{"compound": "CeNO4", "space_group": "I4_1/amd, no. 141", "method": "SevenNet-l3i5 (machine-learned potential)", "E_f [eV atom⁻¹]": -1.37}
{"compound": "PtS2", "space_group": "Pnnm, no. 58", "method": "PBE", "remark": "doubtful: it includes the strain energy of another functional's geometry", "E_f [eV atom⁻¹]": -0.13, "measured": "PtS2 (P-3m1): formation enthalpy -26 kcal/mol, or -0.376 eV/atom (298 K)"}